crystal	system	functional	remark	Zn 2p binding energy relative to the average for zinc in the defect-free film [eV]
InGaZnO4 with an amorphous structure	Zn atom (neighbours O at 1.99, 2.01, 2.08 and 2.08 Å; nearest metal Ga at 2.86 Å; 2.27 Å from the defect) at an O vacancy (charge +2; the missing O was bonded to 1 Ga and 2 Zn; nearest metals Zn at 2.3 Å, Zn at 3.0 Å, Ga at 3.4 Å, Zn at 3.5 Å and Ga at 3.6 Å)	HSE06 ΔSCF on r²SCAN geometries	not checked against measurements; a learned potential made the glass; includes a lasting rearrangement of the glass; without the cell's charged background, about 0.2 eV higher per unit of positive charge	1.05